Calculated properties

When ScY2AlN4 (R-3m) is calculated with PBEsol, the ΔH_f is -1.66 eV/atom.
When Ta2WN3 (R32) is calculated with PET-OMAD-S (machine-learned potential), the ΔH_f is -1.05 eV/atom.
When AlInHf₄ (No. 187) is calculated with TM, the ΔH_f is -0.21 eV/atom.
When Cd₂ZnMgTe₄ (No. 6) is calculated with PBEsol, the ΔH_f is -0.48 eV/atom.
We ran LDA on BiSbSSe₂ (No. 156) and found that its ΔH_f is -0.33 eV/atom.
When RuAgZnSn (F-43m) is calculated with r2SCAN+SOC, the ΔH_f is 0.13 eV/atom.
When SrB₂SiO₆ (No. 148) is calculated with r2SCAN, the ΔH_f is -2.90 eV/atom.
We ran BLYP on TiNbGe (No. 189) (remark: doubtful: it includes the strain energy of another functional's geometry) and found that its ΔH_f is -0.40 eV/atom.
We ran LDA on copper chromium diselenide (No. 160) (remark: doubtful: it includes the strain energy of another functional's geometry) and found that its ΔH_f is -0.23 eV/atom.
When AuAgRb₂Te₂ (No. 187) is calculated with LDA (remark: doubtful: it includes the strain energy of another functional's geometry), the ΔH_f is -0.62 eV/atom.
We ran PBEsol on MgPO₃ (No. 148) and found that its ΔH_f is -1.91 eV/atom.
We ran r2SCAN on Ru3Cu2Al5 (P4/mmm) and found that its ΔH_f is -0.57 eV/atom.
When KBrF₂ (No. 194) is calculated with BEEF-vdW, the ΔH_f is -1.93 eV/atom.
We ran PBEsol on AgTi₃ (No. 123) and found that its ΔH_f is -0.04 eV/atom.
When TiSi₂C₃ (No. 119) is calculated with MACE-MPA-0+D3(BJ) (machine-learned potential), the ΔH_f is -0.12 eV/atom.
We ran PET-OMAD-S (machine-learned potential) on Mo6SnGe (Pm-3) and found that its ΔH_f is -0.08 eV/atom.
We ran PBEsol on PtNbS₃Se (No. 156) (remark: doubtful: it includes the strain energy of another functional's geometry) and found that its ΔH_f is -0.53 eV/atom.
We ran WC on Ge₅S₂SeTe₂ (No. 12) (remark: doubtful: it includes the strain energy of another functional's geometry) and found that its ΔH_f is -0.19 eV/atom.
We ran RPA@r2SCAN on AlBAs₂ (No. 31) and found that its ΔH_f is -0.20 eV/atom.
When Cd₂SrF₆ (No. 162) is calculated with PBEsol, the ΔH_f is -2.71 eV/atom.
When RbAuSe2 (P4/mbm) is calculated with LDA, the ΔH_f is -0.57 eV/atom.
When CrNb₇ (No. 65) is calculated with HSE06, the ΔH_f is 0.18 eV/atom.
When Zn₃Cd₂S₂Se₃ (No. 160) is calculated with r2SCAN+rVV10, the ΔH_f is -0.82 eV/atom.
We ran r2SCAN+SOC on CdPdMgBa (No. 160) and found that its ΔH_f is -0.45 eV/atom.